- metal–ferroelectric–metal stack (P4mm BaTiO₃ (001) film, TiN (001) electrodes, short-circuited), 17 cation planes thick, ending in BaO, rock-salt TiN strained to fit the film, abrupt single-domain model, at the interface that the polarization points toward: r2SCAN+rVV10 (remark: not checked against measurements; the electrode is strained by up to 6.1%) Ba(film)–Ti(electrode) contacts per unit interface area 31.8 per nm², shortest Ba(film)–Ti(electrode) distance 3.12 Å, average Ba(film)–Ti(electrode) bond length 3.91 Å, Ba(film)–N(electrode) contacts per unit interface area 25.4 per nm², shortest Ba(film)–N(electrode) distance 3.39 Å, average Ba(film)–N(electrode) bond length 3.39 Å